DFT results

LAK gives ordered ZrRhIn0.75Ga0.25 (Imm2, orthorhombic) (remark: doubtful: it includes the strain energy of another functional's geometry) an alloy formation enthalpy from the P-6m2 parent compounds ZrRhGa and ZrRhIn of 5.194 meV atom⁻¹.